At the GFN1-xTB (tight binding) level, neutral interstitial Si in ordered Ge0.5Si2.5N4 (space group #6) (28-atom cell) shows a computed widest gap near the Fermi level of 2.269 eV and a computed gap between filled and empty levels of 2.269 eV.